Crystal; Space group; System; Theory; Remark; Ionization potential [eV]
rhombohedral LiCa3SbO6; R-3c; (11-20) surface plane; DFT (r2SCAN); -; 4.61
tetragonal BiOI; P4/nmm; (001) surface; r2SCAN+D4; -; 6.58
rhombohedral Ba2SrB6S12; R-3; (0001) surface plane; DFT (r2SCAN); -; 6.32
LiYO2; R-3m; (0001) surface; DFT (r2SCAN); -; 4.73
cubic NaSrSnSe; F-43m; (100) surface plane; DFT (r2SCAN); -; 3.47
tetragonal Ba4AgCu3S4F4; P4/nmm; (108) surface plane; DFT (r2SCAN); -; 2.93
scheelite-type NdTaO4; -; (001) surface plane; DFT (r2SCAN); 4f levels left out; 7.25
Han purple (BaCuSi2O6); I4/mmm; (001) surface plane; r2SCAN+U; -; 3.91
orthorhombic Cs2Zn3S4; Ibam; (001) surface plane; DFT (r2SCAN); -; 2.65
KNdS2; R-3m; (10-14) surface; r2SCAN+rVV10; 4f levels left out; 4.95
monoclinic ThB4O8; C2/m; (021) surface plane; DFT (r2SCAN); -; 7.15
monoclinic Li4NiHfO6; C2; (10-1) surface plane, nonmagnetic calculation; DFT (r2SCAN); -; 5.43